{"compound": "tetragonal VAuGa2", "space_group": "#123", "method": "PET-OMat-S (machine-learned potential)", "C11 [GPa]": 202.1, "C12 [GPa]": 56.14, "C13 [GPa]": 90.67, "C33 [GPa]": 147.9, "C44 [GPa]": -23.17}
{"compound": "Ba2SrRuS6", "space_group": "I4/m", "method": "SevenNet-l3i5 (machine-learned potential)", "remark": "doubtful: the cell is unstable against strain in DFT", "C11 [GPa]": 70.45, "C12 [GPa]": 74.12, "C13 [GPa]": 23.53, "C33 [GPa]": 92.03, "C44 [GPa]": 13.23}
{"compound": "cubic LiYAuGa", "space_group": "#216", "method": "PET-OMat-S (machine-learned potential)", "C11 [GPa]": 60.06, "C12 [GPa]": 61.05, "C44 [GPa]": 9.80}
{"compound": "rhombohedral LiN3", "space_group": "#166", "method": "BLYP+D3(BJ)", "remark": "doubtful: the cell is unstable against strain in DFT", "C11 [GPa]": 70.00, "C12 [GPa]": 21.49, "C13 [GPa]": 25.88, "C33 [GPa]": 210.2, "C44 [GPa]": -1.08}
{"compound": "MgAl2Te4", "space_group": "I422", "method": "PET-OMAD-S (machine-learned potential)", "C11 [GPa]": -28.65, "C12 [GPa]": 88.34, "C13 [GPa]": 17.23, "C33 [GPa]": 85.75, "C44 [GPa]": 5.29}
{"compound": "BaLaN", "space_group": "P4/nmm", "method": "SevenNet-l3i5 (machine-learned potential)", "remark": "doubtful: it relaxed to a cell whose proportions differ from the given one's by over 8%", "C11 [GPa]": 55.23, "C12 [GPa]": 66.11, "C13 [GPa]": 4.33, "C33 [GPa]": 13.64, "C44 [GPa]": 7.78}
{"compound": "tetragonal HfV2In4", "space_group": "#139", "method": "PBEsol", "remark": "doubtful: the cell is unstable against strain in DFT", "C11 [GPa]": 134.6, "C12 [GPa]": 165.2, "C13 [GPa]": 60.53, "C33 [GPa]": 207.7, "C44 [GPa]": 56.17}
{"compound": "ZrTaSi", "space_group": "P4/nmm", "method": "PET-OMAD-S (machine-learned potential)", "C11 [GPa]": 176.8, "C12 [GPa]": 184.5, "C13 [GPa]": 86.43, "C33 [GPa]": 302.4, "C44 [GPa]": 81.06}
{"compound": "ZrSi3C4", "space_group": "P-4m2", "method": "PBEsol", "remark": "doubtful: the cell is unstable against strain in DFT", "C11 [GPa]": 403.0, "C12 [GPa]": 41.16, "C13 [GPa]": 131.8, "C33 [GPa]": 330.4, "C44 [GPa]": -61.15}
{"compound": "tetragonal Ir2PdGa", "space_group": "#123", "method": "PBEsol", "remark": "doubtful: the cell is unstable against strain in DFT", "C11 [GPa]": 453.4, "C12 [GPa]": 89.97, "C13 [GPa]": 241.7, "C33 [GPa]": 328.3, "C44 [GPa]": 169.6}
{"compound": "tetragonal NbNiCu", "space_group": "#107", "method": "MACE-MPA-0 (machine-learned potential)", "remark": "doubtful: the cell is unstable against strain in DFT", "C11 [GPa]": 161.1, "C12 [GPa]": 176.9, "C13 [GPa]": 164.0, "C33 [GPa]": 269.7, "C44 [GPa]": 95.08}
{"compound": "ZnMgPtSb", "space_group": "F-43m", "method": "PET-OMAD-S (machine-learned potential)", "remark": "doubtful: the cell is unstable against strain in DFT", "C11 [GPa]": 69.53, "C12 [GPa]": 103.8, "C44 [GPa]": -0.52}